| Formula | Space group | Functional | Result |
|---|---|---|---|
| NbAgBaSe4 | P2_1/m | HSE06 | theoretical bandgap energy 2.10 eV |
| CrMg30CaO32 | P4/mmm | r2SCAN+U shifted to the HSE06 gap | ordinary-ray index of refraction at a wavelength of 589 nm 1.71; c-axis refractive index at 589 nm 1.72 |